Calculated properties

Task: estimate the r²SCAN result for orthorhombic Al2 Dy1 Ni1 [Cmcm] (remark: metallic, and in good metals electrons carry most of the heat).
Answer: bulk modulus divided by modulus of rigidity 1.56, longitudinal sound velocity 5.31 km/s, transverse wave speed cT 3.12 km/s, mean sound velocity vm 3.46 km/s, Debye temperature 396 K and lower limit of lattice thermal conductivity 0.95 W/m-K